crystal, system, theory, r_Re–F (bond cleaved in the reaction) [Å], Mayer bond order for the rhenium–fluorine bond that undergoes cleavage in the reaction, r_B–H (bond cleaved in the reaction) [Å], Mayer bond order for the boron–hydrogen bond that undergoes cleavage in the reaction, d(Re–H) for the bond formed by the reaction [Å], MBO(Re–H) for the bond formed during the reaction
transition structure for formation of ReHF5 and BH2F via gas-phase ligand exchange of ReF6 with BH3, "doublet PES, step 2 of 2", ωB97X-D3(BJ), 2.46, 0.16, 1.79, 0.14, 1.67, 0.79